DFT results

Task: estimate the r²SCAN+rVV10 result for C14H11NO3S (P-1).
Answer: effective electron mass at 8° to the [1−10] direction 3.6 m_e and effective electron mass at 3° to the [110] direction 13 m_e

Q: What does r2SCAN give for La3HfP5 (P63/mcm)?
A: The number of electrons in occupied 5d states per La atom is 2.0, the number of electrons in occupied 4f states per La atom is 0.2, the centroid of the occupied La 4f PDOS (EF = 0) is -1.54 eV, the number of electrons in occupied 5d states per Hf atom is 2.9, the number of electrons in occupied 3p states per P atom is 3.7 and the centroid of the occupied P 3p PDOS (EF = 0) is -2.30 eV.

Task: estimate the r2SCAN result for NdRe2 (P63/mmc).
Answer: Bader partial charge averaged over Nd sites 1.38 e and Bader partial charge averaged over Re sites -0.69 e

Q: What does r2SCAN give for Sc2WNi9 (P4/mmm)?
A: The modulus of rigidity is 92.1 GPa, the elastic modulus (E) is 238 GPa, the ν is 0.29, the calculated density is 9.17 g/cm3, the bulk modulus B is 189 GPa and the universal anisotropic index is 0.30.